DFT results

## Ga3AlP4 (I-42m), In substituting for Ga (site 2 of 2), 1 in 15
r2SCAN results
cell parameter a: 5.481 Å
lattice constant c: 10.96 Å
average distance from the dopant site to its 4 nearest neighbors: 2.515 Å
relative change in volume per atom: 1.202 %

## tetragonal MoHfSb (I4/mmm, no. 139)
PBEsol results
near-Fermi-level density of states (DOS, window half-width ≈ 0.4 eV): 0.406 states/eV per atom
isotropic shear modulus μ (Hill approximation): 40.36 GPa
modulus of elasticity (Hill average): 107.9 GPa
elastic stiffness constant C11: 182.0 GPa
elastic stiffness constant C12: 30.47 GPa
elastic stiffness constant C13: 92.30 GPa

## trigonal Sn4ZrS7Se3 (P3m1, no. 156), substitutional As on the Se site (As_Se) (site 1 of 3), on 1 of 9 sublattice sites
HSE06+D3(BJ) results
remark: doubtful: a missing or small moment may come from starting with too little spin, or none
calculated largest spacing between adjacent energy levels near the Fermi level: 0.516 eV
total magnetization of the cell: 0.000 μ_B
highest spin magnetic moment among all atomic sites: 0.000 μ_B

## orthorhombic AlAu2Sr2 (100) surface (Fdd2, no. 43), film thickness 5.4 Å
HSE06 results
remark: doubtful: it includes the strain energy of another functional's geometry
surface energy per unit area: 0.70 J/m2

## hexagonal chromium heminitride (10-10) surface, film thickness 8.2 Å
PBEsol+DMFT results
highest long-lived on-site d-electron moment in the paramagnetic (PM) phase: 0.465 μ_B
max. instantaneous d moment: 2.090 μ_B
quasiparticle mass renormalization: 1.533

## rhombohedral GaCuPdBa (11-20) surface (R3m, no. 160), film thickness 6.6 Å
r2SCAN results
work function Φ: 2.82 eV

## Ti2Ni3Si4 (P21/c), Hf substituting for Ti, 1 in 8
PBEsol results
near-Fermi-level density of states (DOS, window half-width ≈ 0.4 eV): 0.459 states/eV per atom

## CdZn3S3Te (R3m)
GW (G0W0@r²SCAN) results
calculated largest spacing between adjacent energy levels near the Fermi level: 1.898 eV
calculated E_LUMO − E_HOMO: 1.898 eV

## orthorhombic Sn3ZnPt4Ca2 (C222, no. 21), substitutional Cd on the Sn site (Cd_Sn) (4-fold site), on 1 of 9 sublattice sites
BEEF-vdW results
near-Fermi-level density of states (DOS, window half-width ≈ 0.4 eV): 0.474 states/eV per atom

## cubic MnV3 (Fm-3m, no. 225)
PBEsol results
formation energy per atom: -0.17 eV per atom

## tetragonal BaGeAs2 (I-42d, no. 122)
MACE-MPA-0 (machine-learned potential) results
B0: 41 GPa

## tetragonal copper monoxide (100) surface (I4/m, no. 87), film thickness 6.8 Å
PBEsol results
surface energy per unit area: 0.56 J/m2